In9Co4Zr11 (#65)
functional: DFT-r2SCAN
mean Bader charge (Zr): 1.14 e
mean Bader charge (Co): -1.33 e
mean Bader charge (In): -0.80 e

Cu2SrP4 (#70)
functional: DFT-r2SCAN
mean Bader charge (Sr): 1.49 e
mean Bader charge (Cu): 0.22 e
mean Bader charge (P): -0.48 e

Zr2AmCeO7 (#74)
functional: r2SCAN+U
mean Bader charge (Ce): 2.17 e
mean Bader charge (Am): 2.10 e
mean Bader charge (Zr): 2.68 e
mean Bader charge (O): -1.38 e

GaBa2SbAs (#11)
functional: r2SCAN+rVV10
mean Bader charge (Ba): 1.28 e
mean Bader charge (Ga): -0.07 e
mean Bader charge (Sb): -1.07 e
mean Bader charge (As): -1.42 e

BiBa3P (#62)
functional: r2SCAN+rVV10
mean Bader charge (Ba): 1.27 e
mean Bader charge (Bi): -1.87 e
mean Bader charge (P): -1.94 e

Cu5Au2Ga2 (P-1)
functional: DFT-r2SCAN
mean Bader charge (Cu): 0.05 e
mean Bader charge (Au): -0.51 e
mean Bader charge (Ga): 0.39 e

Bi2Pd2Te (#36)
functional: DFT-r2SCAN
mean Bader charge (Pd): -0.37 e
mean Bader charge (Bi): 0.43 e
mean Bader charge (Te): -0.13 e

C36 Laves phase Ni2Mg
functional: DFT-r2SCAN
mean Bader charge (Mg): 1.59 e
mean Bader charge (Ni): -0.80 e